compound; space group; theory; remark; static relative permittivity
Y2LuAlS6; No. 146; r2SCAN meta-GGA; -; 16.2
SrCaOTe; P63mc; r2SCAN+D3(BJ)-ATM; -; 10.4
Cd4MgS5; No. 160; DFT (PBEsol); doubtful; 9.1
Ba3SrSSe3; No. 47; r2SCAN meta-GGA; -; 12.5